Crystal & Space group & Method & Result \\
\hline
rock-salt YSe & Fm$\bar{3}$m & r2SCAN & mean Bader basin volume (Y) 16.2 Å³; mean Bader basin volume (Se) 31.6 Å³ \\
NaCe$_{5}$Te$_{8}$ & I$\bar{4}$ & r²SCAN+rVV10 & volume 31.5 Å³/atom \\